A surface Al atom (bonded to 5 O; 2.4 Å below the adsorbate-free surface's top heavy atom) beside reacted BCl3 (split into BCl2 (on Al and O) and Cl (on Al)) on clean amorphous Al₂O₃ (at a coverage of 0.90/nm²) was studied in r2SCAN on r2SCAN+rVV10 geometries (remark: one small patch, and a learned potential made the glass; other products may be lower), where its Bader charge of Al (ground state) equals 2.51 e and its Bader charge of Al (with the core hole, counting its charge) equals 2.97 e.